crystal & space group & case & functional & workfunction [eV] \\
\hline
Ag₇Zn₂Ga₂ & Imm2 & (010)-oriented surface, 17.6 Å thin film & PBEsol & 4.4 \\
LaZrCu & Cmcm & (001)-oriented surface, 12.3 Å thin film & HSE06 & 3.4 \\
ordered Ta₀.₈₇₅Nb₀.₁₂₅ & I4/mmm & (100)-oriented surface, 7.0 Å thin film & r²SCAN+SOC & 4.9 \\
HfTiNbSi₆ & Imm2 & (110)-oriented surface, 9.1 Å thin film & r2SCAN & 3.9 \\